First-principles data

formula & symmetry & functional & remark & energy of mixing from SrMgAg2Zn and SrMgAu2Zn in the Imm2 structure [meV/atom] \\
\hline
monoclinic SrMgAgAuZn & #5 & TM & doubtful: it includes the strain energy of another functional's geometry & -24.78 \\